Relaxed structures from a DFT study of these cases:
- H2 adsorbed on a full inhibitor layer of thiophene (bound by thiophene → C4H3S* + ½ H2; 3.9 per nm²) on bare TiN(100)
- the reaction C4H3S* + H2 → thiophene + H* at a full inhibitor layer of thiophene (bound by thiophene → C4H3S* + ½ H2; 3.9 per nm²) on bare TiN(100)

They can include metastable forms and reference structures, such as a clean host or a free molecule. Learned potentials proposed many of the starting structures, and made any amorphous part.

A slab (C28H21N80S7Ti80), relaxed in r2SCAN+rVV10 with the first 80 atoms held:
216
Lattice="13.3585 0 0 0 13.3585 0 0 0 27.5" pbc="T T F"
N 0 0 6
N 6.679 0 6
Ti 4.676 0.668 6
Ti 11.355 0.668 6
N 2.672 1.336 6
N 9.351 1.336 6
Ti 0.668 2.004 6
Ti 7.347 2.004 6
N 5.343 2.672 6
N 12.023 2.672 6
Ti 3.34 3.34 6
Ti 10.019 3.34 6
N 1.336 4.008 6
N 8.015 4.008 6
Ti 6.011 4.676 6
Ti 12.691 4.676 6
N 4.008 5.343 6
N 10.687 5.343 6
Ti 2.004 6.011 6
Ti 8.683 6.011 6
N 0 6.679 6
N 6.679 6.679 6
Ti 4.676 7.347 6
Ti 11.355 7.347 6
N 2.672 8.015 6
N 9.351 8.015 6
Ti 0.668 8.683 6
Ti 7.347 8.683 6
N 5.343 9.351 6
N 12.023 9.351 6
Ti 3.34 10.019 6
Ti 10.019 10.019 6
N 1.336 10.687 6
N 8.015 10.687 6
Ti 6.011 11.355 6
Ti 12.691 11.355 6
N 4.008 12.023 6
N 10.687 12.023 6
Ti 2.004 12.691 6
Ti 8.683 12.691 6
Ti 0 0 8.112
Ti 6.679 0 8.112
N 4.676 0.668 8.112
N 11.355 0.668 8.112
Ti 2.672 1.336 8.112
Ti 9.351 1.336 8.112
N 0.668 2.004 8.112
N 7.347 2.004 8.112
Ti 5.343 2.672 8.112
Ti 12.023 2.672 8.112
N 3.34 3.34 8.112
N 10.019 3.34 8.112
Ti 1.336 4.008 8.112
Ti 8.015 4.008 8.112
N 6.011 4.676 8.112
N 12.691 4.676 8.112
Ti 4.008 5.343 8.112
Ti 10.687 5.343 8.112
N 2.004 6.011 8.112
N 8.683 6.011 8.112
Ti 0 6.679 8.112
Ti 6.679 6.679 8.112
N 4.676 7.347 8.112
N 11.355 7.347 8.112
Ti 2.672 8.015 8.112
Ti 9.351 8.015 8.112
N 0.668 8.683 8.112
N 7.347 8.683 8.112
Ti 5.343 9.351 8.112
Ti 12.023 9.351 8.112
N 3.34 10.019 8.112
N 10.019 10.019 8.112
Ti 1.336 10.687 8.112
Ti 8.015 10.687 8.112
N 6.011 11.355 8.112
N 12.691 11.355 8.112
Ti 4.008 12.023 8.112
Ti 10.687 12.023 8.112
N 2.004 12.691 8.112
N 8.683 12.691 8.112
N 6.678 0 10.247
Ti 4.676 0.69 10.218
Ti 11.37 0.664 10.234
N 2.672 1.336 10.246
N 9.353 1.333 10.248
Ti 0.673 1.99 10.244
Ti 7.348 2.021 10.233
N 5.345 2.673 10.244
Ti 3.344 3.326 10.233
Ti 9.994 3.302 10.236
N 1.341 4.003 10.246
Ti 6.026 4.662 10.223
Ti 12.707 4.692 10.23
N 4.01 5.348 10.247
N 10.68 5.341 10.25
Ti 1.981 6.017 10.212
Ti 8.656 6.03 10.235
N 0.001 6.679 10.245
N 6.679 6.675 10.249
Ti 4.716 7.363 10.228
Ti 11.382 7.365 10.217
Ti 0.635 8.677 10.231
Ti 7.324 8.681 10.237
N 5.34 9.352 10.242
N 12.017 9.36 10.249
Ti 3.348 10.005 10.229
Ti 10.022 10.008 10.232
N 1.337 10.682 10.25
Ti 6.012 11.324 10.216
Ti 12.694 11.352 10.24
N 4.001 12.024 10.244
Ti 1.975 12.708 10.229
Ti 8.691 12.725 10.241
N 12.023 2.676 10.253
N 8.02 4.014 10.253
N 2.671 8.012 10.251
N 9.351 8.017 10.255
N 8.019 10.693 10.254
N 10.685 12.022 10.254
N 13.355 13.356 10.252
Ti 6.674 0.019 12.242
Ti 4.023 5.342 12.235
Ti 10.691 5.333 12.232
Ti 2.664 8.005 12.248
Ti 4.015 12.009 12.231
N 4.676 0.632 12.278
N 11.38 0.662 12.334
Ti 2.681 1.338 12.303
Ti 12.021 2.663 12.255
N 3.338 3.361 12.329
Ti 1.333 4.027 12.293
Ti 8.013 4.009 12.308
N 5.993 4.655 12.29
N 12.675 4.669 12.337
N 2.044 6.014 12.264
N 8.703 6.022 12.314
N 11.364 7.332 12.303
Ti 9.362 8.022 12.296
N 7.351 8.681 12.335
N 9.985 10.04 12.294
Ti 1.335 10.682 12.281
Ti 7.996 10.7 12.289
N 12.676 11.34 12.333
N 6.005 11.392 12.286
Ti 10.686 12.023 12.258
N 2.024 12.689 12.301
N 0.666 2.016 12.373
N 7.34 2.008 12.359
Ti 5.341 2.692 12.445
N 10.024 3.349 12.361
Ti 13.336 6.687 12.431
N 4.668 7.342 12.376
N 0.666 8.685 12.367
Ti 5.313 9.338 12.44
N 3.329 10.016 12.364
N 8.676 12.69 12.379
Ti 0.018 0.018 12.472
Ti 9.345 1.33 12.47
Ti 6.688 6.707 12.457
Ti 12.036 9.353 12.455
C 5.002 2.273 14.522
C 6.789 6.246 14.541
C 0.477 6.398 14.511
C 11.486 9.252 14.524
C 5.564 9.704 14.534
C 9.54 1.284 14.603
C 0.312 13.055 14.592
S 3.337 1.927 14.906
S 0.902 4.76 14.918
S 7.96 5.019 14.921
S 10.407 7.946 14.944
S 1.373 11.728 14.947
S 7.209 10 14.982
C 1.24 7.224 15.312
H 1.144 8.305 15.265
H 8.78 12.726 15.272
C 5.776 1.6 15.442
H 6.861 1.634 15.418
S 10.295 2.6 15.434
C 9.259 0.304 15.54
C 11.382 10.202 15.513
H 11.93 11.136 15.483
C 5.904 6.305 15.595
H 5.078 7.006 15.608
H 3.687 10.043 15.551
C 4.769 10.126 15.579
C 13.119 0.098 15.791
H 12.413 0.917 15.857
C 2.131 5.199 16.05
C 3.701 0.865 16.215
C 2.157 6.558 16.18
C 5.053 0.831 16.402
C 7.23 4.568 16.413
C 9.84 8.688 16.39
C 6.823 10.737 16.49
H 2.689 4.454 16.595
C 10.482 9.879 16.574
C 1.014 11.675 16.626
C 6.157 5.379 16.651
C 5.471 10.688 16.684
H 2.917 0.4 16.795
C 9.628 0.623 16.874
H 2.81 7.07 16.878
C 0.159 12.7 16.93
C 10.219 1.855 16.978
H 7.653 3.796 17.038
H 9.123 8.195 17.028
H 5.526 0.27 17.198
H 7.592 11.076 17.167
H 1.471 10.955 17.288
H 10.331 10.508 17.444
H 5.566 5.318 17.557
H 4.991 11.036 17.591
H 9.464 13.33 17.724
H 10.598 2.347 17.861
H 13.179 12.906 17.938

A slab (C24H19N80S6Ti80), relaxed in r2SCAN+rVV10 with the first 80 atoms held:
209
Lattice="13.3585 0 0 0 13.3585 0 0 0 27.5" pbc="T T F"
N 0 0 6
N 6.679 0 6
Ti 4.676 0.668 6
Ti 11.355 0.668 6
N 2.672 1.336 6
N 9.351 1.336 6
Ti 0.668 2.004 6
Ti 7.347 2.004 6
N 5.343 2.672 6
N 12.023 2.672 6
Ti 3.34 3.34 6
Ti 10.019 3.34 6
N 1.336 4.008 6
N 8.015 4.008 6
Ti 6.011 4.676 6
Ti 12.691 4.676 6
N 4.008 5.343 6
N 10.687 5.343 6
Ti 2.004 6.011 6
Ti 8.683 6.011 6
N 0 6.679 6
N 6.679 6.679 6
Ti 4.676 7.347 6
Ti 11.355 7.347 6
N 2.672 8.015 6
N 9.351 8.015 6
Ti 0.668 8.683 6
Ti 7.347 8.683 6
N 5.343 9.351 6
N 12.023 9.351 6
Ti 3.34 10.019 6
Ti 10.019 10.019 6
N 1.336 10.687 6
N 8.015 10.687 6
Ti 6.011 11.355 6
Ti 12.691 11.355 6
N 4.008 12.023 6
N 10.687 12.023 6
Ti 2.004 12.691 6
Ti 8.683 12.691 6
Ti 0 0 8.112
Ti 6.679 0 8.112
N 4.676 0.668 8.112
N 11.355 0.668 8.112
Ti 2.672 1.336 8.112
Ti 9.351 1.336 8.112
N 0.668 2.004 8.112
N 7.347 2.004 8.112
Ti 5.343 2.672 8.112
Ti 12.023 2.672 8.112
N 3.34 3.34 8.112
N 10.019 3.34 8.112
Ti 1.336 4.008 8.112
Ti 8.015 4.008 8.112
N 6.011 4.676 8.112
N 12.691 4.676 8.112
Ti 4.008 5.343 8.112
Ti 10.687 5.343 8.112
N 2.004 6.011 8.112
N 8.683 6.011 8.112
Ti 0 6.679 8.112
Ti 6.679 6.679 8.112
N 4.676 7.347 8.112
N 11.355 7.347 8.112
Ti 2.672 8.015 8.112
Ti 9.351 8.015 8.112
N 0.668 8.683 8.112
N 7.347 8.683 8.112
Ti 5.343 9.351 8.112
Ti 12.023 9.351 8.112
N 3.34 10.019 8.112
N 10.019 10.019 8.112
Ti 1.336 10.687 8.112
Ti 8.015 10.687 8.112
N 6.011 11.355 8.112
N 12.691 11.355 8.112
Ti 4.008 12.023 8.112
Ti 10.687 12.023 8.112
N 2.004 12.691 8.112
N 8.683 12.691 8.112
Ti 4.67 0.689 10.231
Ti 11.368 0.663 10.23
N 9.352 1.334 10.242
Ti 0.677 1.986 10.244
Ti 7.341 2.011 10.227
N 12.03 2.677 10.248
Ti 10.007 3.295 10.222
Ti 3.355 3.352 10.242
N 8.011 4.014 10.25
Ti 5.978 4.661 10.224
Ti 12.705 4.706 10.226
N 4.008 5.349 10.229
N 10.686 5.339 10.245
Ti 2.019 6.003 10.229
Ti 8.689 6.026 10.235
N 0.008 6.679 10.247
Ti 4.68 7.348 10.232
Ti 11.373 7.366 10.224
N 9.349 8.015 10.244
Ti 0.636 8.666 10.237
Ti 7.329 8.686 10.227
N 5.34 9.345 10.239
Ti 3.353 10.013 10.226
Ti 10.037 9.994 10.219
N 8.019 10.695 10.244
Ti 5.994 11.331 10.217
Ti 12.694 11.359 10.235
N 10.686 12.019 10.249
Ti 1.987 12.701 10.242
Ti 8.696 12.73 10.233
N 0 13.356 10.247
N 6.676 13.355 10.248
N 2.674 1.341 10.254
N 5.342 2.671 10.252
N 1.34 4.003 10.255
N 6.679 6.671 10.25
N 2.665 8.016 10.253
N 12.024 9.358 10.255
N 1.336 10.681 10.256
N 4 12.026 10.252
Ti 6.677 0.014 12.243
Ti 12.02 2.664 12.244
Ti 8.022 4.006 12.246
Ti 10.681 5.338 12.233
Ti 6.685 6.679 12.249
Ti 8.007 10.691 12.232
N 4.682 0.631 12.286
N 11.369 0.664 12.335
Ti 2.676 1.322 12.312
N 7.337 2.011 12.341
N 10.023 3.348 12.339
N 3.338 3.358 12.326
Ti 1.335 4.023 12.302
N 12.671 4.666 12.314
N 2.029 6.017 12.279
N 11.361 7.332 12.315
N 4.683 7.356 12.342
Ti 2.671 8.016 12.255
Ti 9.343 8.017 12.297
N 3.313 10.02 12.303
N 9.979 10.043 12.261
Ti 1.326 10.694 12.281
N 12.676 11.341 12.326
N 6.024 11.362 12.317
Ti 4.018 11.998 12.277
Ti 10.69 12.019 12.253
N 2.019 12.686 12.334
N 0.665 2.016 12.366
N 6.021 4.679 12.363
N 8.684 6.004 12.383
N 0.666 8.683 12.389
N 7.353 8.684 12.367
Ti 5.363 9.336 12.44
Ti 12.042 9.342 12.446
N 8.68 12.684 12.377
Ti 0.009 0.024 12.472
Ti 9.35 1.332 12.458
Ti 5.35 2.696 12.462
Ti 4.012 5.356 12.464
Ti 13.337 6.684 12.456
H 3.983 5.487 14.195
C 4.991 2.284 14.542
C 0.306 6.32 14.539
C 11.367 9.376 14.507
C 5.068 9.598 14.539
C 9.416 1.417 14.586
C 0.175 13.141 14.594
S 3.311 1.975 14.89
S 0.637 4.652 14.923
S 10.137 8.186 14.866
S 4.963 11.248 15.08
S 1.187 11.821 15.072
C 11.109 10.466 15.309
H 11.72 11.362 15.284
H 8.851 12.813 15.295
S 9.872 2.876 15.396
H 4.43 7.719 15.405
C 0.888 7.086 15.524
H 0.824 8.17 15.519
C 4.513 8.796 15.515
C 9.167 0.459 15.551
C 5.725 1.714 15.558
H 6.809 1.753 15.584
C 12.913 0.264 15.732
H 12.216 1.095 15.711
C 9.276 9.186 15.982
C 9.956 10.357 16.147
C 3.617 1.039 16.304
C 1.582 5.006 16.316
C 1.588 6.354 16.529
H 8.403 8.831 16.508
C 4.958 1.039 16.557
C 4.177 10.853 16.558
C 4.025 9.498 16.656
C 0.733 11.873 16.726
H 2.805 0.628 16.887
C 9.342 0.896 16.89
H 2.022 4.223 16.914
H 9.652 11.123 16.85
C 13.23 12.92 16.928
C 9.73 2.208 16.97
H 3.914 11.614 17.275
H 5.395 0.574 17.433
H 2.08 6.811 17.378
H 1.138 11.179 17.446
H 3.586 9.015 17.522
H 9.185 0.272 17.762
H 9.932 2.794 17.853
H 12.831 13.177 17.901

A slab (C24H19N80S6Ti80), relaxed in r2SCAN+rVV10 with the first 80 atoms held:
209
Lattice="13.3585 0 0 0 13.3585 0 0 0 27.5" pbc="T T F"
N 0 0 6
N 6.679 0 6
Ti 4.676 0.668 6
Ti 11.355 0.668 6
N 2.672 1.336 6
N 9.351 1.336 6
Ti 0.668 2.004 6
Ti 7.347 2.004 6
N 5.343 2.672 6
N 12.023 2.672 6
Ti 3.34 3.34 6
Ti 10.019 3.34 6
N 1.336 4.008 6
N 8.015 4.008 6
Ti 6.011 4.676 6
Ti 12.691 4.676 6
N 4.008 5.343 6
N 10.687 5.343 6
Ti 2.004 6.011 6
Ti 8.683 6.011 6
N 0 6.679 6
N 6.679 6.679 6
Ti 4.676 7.347 6
Ti 11.355 7.347 6
N 2.672 8.015 6
N 9.351 8.015 6
Ti 0.668 8.683 6
Ti 7.347 8.683 6
N 5.343 9.351 6
N 12.023 9.351 6
Ti 3.34 10.019 6
Ti 10.019 10.019 6
N 1.336 10.687 6
N 8.015 10.687 6
Ti 6.011 11.355 6
Ti 12.691 11.355 6
N 4.008 12.023 6
N 10.687 12.023 6
Ti 2.004 12.691 6
Ti 8.683 12.691 6
Ti 0 0 8.112
Ti 6.679 0 8.112
N 4.676 0.668 8.112
N 11.355 0.668 8.112
Ti 2.672 1.336 8.112
Ti 9.351 1.336 8.112
N 0.668 2.004 8.112
N 7.347 2.004 8.112
Ti 5.343 2.672 8.112
Ti 12.023 2.672 8.112
N 3.34 3.34 8.112
N 10.019 3.34 8.112
Ti 1.336 4.008 8.112
Ti 8.015 4.008 8.112
N 6.011 4.676 8.112
N 12.691 4.676 8.112
Ti 4.008 5.343 8.112
Ti 10.687 5.343 8.112
N 2.004 6.011 8.112
N 8.683 6.011 8.112
Ti 0 6.679 8.112
Ti 6.679 6.679 8.112
N 4.676 7.347 8.112
N 11.355 7.347 8.112
Ti 2.672 8.015 8.112
Ti 9.351 8.015 8.112
N 0.668 8.683 8.112
N 7.347 8.683 8.112
Ti 5.343 9.351 8.112
Ti 12.023 9.351 8.112
N 3.34 10.019 8.112
N 10.019 10.019 8.112
Ti 1.336 10.687 8.112
Ti 8.015 10.687 8.112
N 6.011 11.355 8.112
N 12.691 11.355 8.112
Ti 4.008 12.023 8.112
Ti 10.687 12.023 8.112
N 2.004 12.691 8.112
N 8.683 12.691 8.112
Ti 4.669 0.689 10.231
Ti 11.368 0.664 10.23
N 9.351 1.333 10.241
Ti 0.677 1.987 10.243
Ti 7.341 2.011 10.227
N 12.029 2.677 10.248
Ti 10.007 3.294 10.222
Ti 3.354 3.353 10.243
N 8.012 4.015 10.249
Ti 5.978 4.66 10.224
Ti 12.706 4.706 10.226
N 4.009 5.349 10.229
N 10.687 5.338 10.244
Ti 2.02 6.002 10.228
Ti 8.69 6.028 10.235
N 0.008 6.679 10.247
Ti 4.68 7.349 10.231
Ti 11.374 7.365 10.223
N 9.349 8.016 10.243
Ti 0.636 8.665 10.237
Ti 7.329 8.686 10.228
N 5.339 9.346 10.239
Ti 3.353 10.015 10.225
Ti 10.037 9.995 10.219
N 8.019 10.695 10.244
Ti 5.995 11.33 10.216
Ti 12.694 11.359 10.235
N 10.686 12.02 10.249
Ti 1.987 12.701 10.241
Ti 8.695 12.73 10.232
N 0.001 13.357 10.247
N 6.676 13.355 10.248
N 2.673 1.341 10.254
N 5.342 2.671 10.252
N 1.34 4.003 10.255
N 6.68 6.672 10.251
N 2.665 8.017 10.253
N 12.023 9.357 10.255
N 1.336 10.681 10.256
N 4.001 12.026 10.252
Ti 6.677 0.013 12.243
Ti 12.019 2.666 12.244
Ti 8.023 4.007 12.246
Ti 10.681 5.338 12.232
Ti 6.686 6.679 12.249
Ti 8.007 10.691 12.231
N 4.682 0.631 12.287
N 11.369 0.665 12.335
Ti 2.677 1.321 12.311
N 7.337 2.011 12.341
N 10.023 3.348 12.337
N 3.338 3.359 12.326
Ti 1.335 4.023 12.302
N 12.671 4.666 12.316
N 2.03 6.017 12.279
N 11.362 7.331 12.315
N 4.683 7.357 12.341
Ti 2.67 8.016 12.254
Ti 9.344 8.017 12.297
N 3.313 10.02 12.303
N 9.979 10.044 12.261
Ti 1.326 10.695 12.28
N 12.677 11.341 12.325
N 6.024 11.362 12.317
Ti 4.018 11.998 12.279
Ti 10.689 12.019 12.253
N 2.018 12.686 12.334
N 0.665 2.016 12.367
N 6.021 4.679 12.363
N 8.685 6.004 12.383
N 0.666 8.683 12.389
N 7.353 8.684 12.367
Ti 5.362 9.337 12.44
Ti 12.044 9.341 12.445
N 8.68 12.684 12.378
Ti 0.008 0.025 12.473
Ti 9.35 1.331 12.459
Ti 5.351 2.695 12.462
Ti 4.012 5.358 12.463
Ti 13.336 6.683 12.456
H 3.988 5.492 14.194
C 4.992 2.285 14.543
C 0.311 6.323 14.538
C 11.367 9.376 14.507
C 5.067 9.602 14.54
C 9.422 1.422 14.586
C 0.175 13.14 14.594
S 3.312 1.978 14.89
S 0.645 4.656 14.924
S 10.136 8.187 14.866
S 4.959 11.254 15.075
S 1.183 11.818 15.071
C 11.107 10.468 15.306
H 11.719 11.364 15.28
H 8.844 12.826 15.309
S 9.903 2.879 15.387
H 4.433 7.725 15.413
C 0.896 7.091 15.52
H 0.83 8.175 15.515
C 4.514 8.803 15.519
C 9.173 0.471 15.558
C 5.725 1.713 15.558
H 6.809 1.749 15.584
C 12.914 0.263 15.733
H 12.219 1.095 15.714
C 9.274 9.19 15.979
C 9.952 10.361 16.142
C 3.615 1.044 16.305
C 1.597 5.014 16.312
C 1.601 6.361 16.523
H 8.399 8.836 16.504
C 4.957 1.041 16.559
C 4.175 10.863 16.555
C 4.026 9.508 16.658
C 0.73 11.868 16.725
H 9.647 11.128 16.843
H 2.802 0.636 16.889
C 9.365 0.911 16.893
H 2.042 4.232 16.907
C 13.229 12.917 16.928
C 9.767 2.219 16.964
H 3.912 11.626 17.27
H 5.393 0.576 17.435
H 2.096 6.819 17.37
H 1.133 11.173 17.444
H 3.59 9.027 17.526
H 9.208 0.293 17.769
H 9.983 2.807 17.843
H 12.832 13.175 17.902
